Simulation summary

Compound; Symmetry; Case; Method; Result
MnP-type CrP; Pnma; -3% biaxial strain in the (100) plane; PBE; "density of states within about 0.2 eV of the Fermi level 0.788 states/eV per atom; energy relative to the unstrained cell 26.61 meV/atom; mean in-plane stress, positive in tension -12.12 GPa"
TiSi; Cmmm, no. 65; +2.25% biaxial (001) strain at constant perpendicular cell length; PBE; "density of states within about 0.2 eV of the Fermi level 0.595 states/eV per atom; energy relative to the unstrained cell 12.48 meV/atom; mean in-plane stress, positive in tension 5.800 GPa"
WMoN2; Pmm2, no. 25; -3% biaxial (100) strain at constant perpendicular cell length; PBE; "density of states within about 0.2 eV of the Fermi level 0.495 states/eV per atom; energy relative to the unstrained cell 55.09 meV/atom; mean in-plane stress, positive in tension -30.89 GPa"
Fe4C; Pm-3m, no. 221; fixed Fe4N cell; LAK; "density of states within about 0.2 eV of the Fermi level 0.588 states/eV per atom; spin polarisation near the Fermi level -63.49 %; largest spin moment on one atom 3.130 μB"